Simulation summary

Formula, System, Theory, Remark, Electron affinity [eV]
SSeSnZn, sheet, DFT-PBEsol, doubtful, 4.73
NiH2O2, sheet, DFT-HSE06, -, 0.99
GaN (gallium(III) nitride), sheet, PBE0@PBE, -, 2.45
SSe3Ti2, "sheet, +4.5% in-plane biaxial strain", DFT-r2SCAN, -, 5.73
W2MoS3Se3, sheet, DFT-PBE, doubtful, 3.97
Sc2Te3, sheet, DFT-PBE, -, 4.72
PtS2Se2Zr, "sheet, +0.75% in-plane uniaxial strain perpendicular to the shortest lattice vector", revPBE, doubtful, 4.68
ZrSn2S6, sheet, DFT-PBEsol, -, 5.68
Sb2S3, "sheet, +1.6% uniaxial strain along a shortest lattice vector, other dimensions held", HSE06@PBE, -, 5.12
ReS4V, sheet, DFT (LDA), -, 4.53
Al2GaInSe3Te, sheet, DFT (LDA), doubtful, 4.15
S4SnZr, sheet, DFT (LDA), -, 6.49
BiInSe3, sheet, PBE+rVV10L, doubtful, 4.69
LaOCl (lanthanum oxide chloride), sheet, DFT-PBE, -, 2.59
AsGaSe2Te, "sheet, constrained to the ScAsSe2Te lattice", DFT-HSE06, doubtful, 5.17
NbReS4, sheet, HSE06@PBE, -, 4.26
In2SSe, sheet, DFT-PBEsol, doubtful, 4.77
Bi3SbTe6, "sheet, +1.6% in-plane biaxial strain", DFT-r2SCAN, -, 4.60
HfS2Se2Ti, "sheet, +2.4% uniaxial strain along the shortest lattice vector", DFT-r2SCAN, -, 5.42
Br8CdZn3, "sheet, constrained to the Zn3CoBr8 lattice", DFT-r2SCAN, -, 3.25
PtSSe, sheet, HSE03, doubtful, 4.00
CdF2 (cadmium(II) fluoride), "sheet, +3% in-plane biaxial strain", PW91, -, 4.88
InS (indium(II) sulfide), "sheet, +0.75% in-plane uniaxial strain perpendicular to the shortest lattice vector", HSE06@PBE, -, 4.14
SSeW, sheet, DFT-PBEsol, doubtful, 3.29